Crystal, Space group, Functional, E_coh [eV per atom], expt.
tetragonal K2Na2OSe, "P4mm, no. 99", AFQMC, 2.744, -
monoclinic AlAs4B3, "Cm, no. 8", AFQMC, 4.281, -
triclinic lithium disulfide, "P-1, no. 2", AFQMC, 3.443, -
tetragonal As2Li2MgZn, "P-4m2, no. 115", AFQMC, 2.753, -
Al2Se3, Cm, AFQMC, 4.027, Al2Se3 (phase not stated): cohesive energy 3.93 eV per atom (heats of formation)
tetragonal cadmium indate, "P-42m, no. 111", AFQMC, 3.862, -
tetragonal B2NP, "I-42d, no. 122", AFQMC, 5.580, -
monoclinic AgCuGe2N2O2, "Pm, no. 6", AFQMC, 4.290, -
Si2S3O, C2, AFQMC, 4.817, -
tetragonal AlBS4Zn, "I-4, no. 82", AFQMC, 4.232, -
tetragonal AlH5K2, "P4/mmm, no. 123", AFQMC, 2.430, -
rhombohedral BaC2MgO6, "R-3, no. 148", AFQMC, 5.833, -
trigonal Ca2P2Sr, "P-3m1, no. 164", AFQMC, 3.729, -
monoclinic sulfur dioxide, "C2/c, no. 15", AFQMC, 3.450, -
orthorhombic BFS, "Amm2, no. 38", AFQMC, 4.816, -
B3 aluminum antimonide, -, AFQMC, 3.482, cohesive energy 652 kJ/mol (heats of formation)